Simulation summary

monoclinic Al₂CrO₅ (space group C2/c, #15) by r²SCAN+U => average spin moment per Cr atom including induced moments 2 μ_B
tetragonal Zr₃Mn₂Al (space group P4/mmm, #123) by r2SCAN meta-GGA => average spin moment per Mn atom including induced moments 2.76 μ_B
Ba2BiMnS5 (space group Cmc21) by r²SCAN+rVV10 => average spin moment per Mn atom including induced moments 4 μ_B
orthorhombic RbCeMnO₄ (space group Imma, #74) by r²SCAN+U => average spin moment per Mn atom including induced moments 4 μ_B
CdI2-type titanium dichloride (space group P3̄m1, #164) by r²SCAN+U+rVV10 => average spin moment per Ti atom including induced moments 2 μ_B
tetragonal HoCr₄Al₈ (space group I4/mmm, #139) by r2SCAN meta-GGA => average spin moment per Cr atom including induced moments 2.96 μ_B
cubic Ba₂CaFeO₆ (space group Fm3̄m, #225) by r2SCAN meta-GGA => average spin moment per Fe atom including induced moments 3.99 μ_B
orthorhombic C₅H₅CuN₃O₅ (space group Pnma, #62) by r²SCAN+rVV10 => average spin moment per Cu atom including induced moments 1 μ_B
EuInI3 (space group Cmcm) by r²SCAN+U => average spin moment per Eu atom including induced moments 6.96 μ_B
Hf2V3Mn (space group R-3m) by r2SCAN meta-GGA => average spin moment per V atom including induced moments 1.04 μ_B, average spin moment per Mn atom including induced moments 1.49 μ_B
monoclinic KNaMnBr₄ (space group P2₁/m, #11) by r²SCAN+U+rVV10 => average spin moment per Mn atom including induced moments 5 μ_B
hexagonal Cr₃TeO₈ (space group P6₃mc, #186) by r²SCAN+U => average spin moment per Cr atom including induced moments 2.6 μ_B